Within HSE06, Pd3In intermetallic (Pm-3m, No. 221) ((111) in-plane biaxial strain of +0.75%) is found to have a theoretical Eg of 0.0 eV. Within revM11, YSc2AlN4 (yttrium scandium aluminum nitride) (R-3m, No. 166) (pressurized to 9 GPa) is found to have a theoretical Eg of 6.7 eV. ordered In0.5Al2.5N2As (R3, No. 146) (ε_biax = +2.4% in the (0001) plane, all other strains zero) was studied in mBJ, where its theoretical Eg equals 1.5 eV. Within HSE06, SrAuZn2Ga intermetallic (Imm2, No. 44) is found to have a theoretical Eg of 0.0 eV. Within GW (G0W0@r2SCAN), OS3Si2 (C2, No. 5) is found to have a theoretical Eg of 5.3 eV. Within PBEsol, AuZn2 (C2/m) is found to have a theoretical Eg of 0.0 eV. Within evGW0@r2SCAN, O8Si3Ti (Cmmm, No. 65) is found to have a theoretical Eg of 4.7 eV. Within HSE06, BaCu intermetallic (R-3m, No. 166) is found to have a theoretical Eg of 0.0 eV. AsFeS (P21/c, No. 14) (pressurized to 4.5 GPa) was studied in LDA, where its theoretical Eg equals 0.7 eV. In the lab, AsFeS (P21/c) at ambient pressure shows a band gap of 0.78 eV. Sr2CaSe3 (strontium calcium selenide) (P-3m1, No. 164) was studied in SOGGA, where its theoretical Eg equals 1.9 eV. RbAgS (rubidium silver sulfide) (P-6m2, No. 187) was studied in HSE06, where its theoretical Eg equals 1.3 eV. Within HSE06, Nb2RuMo intermetallic (Pmmm, No. 47) is found to have a theoretical Eg of 0.0 eV.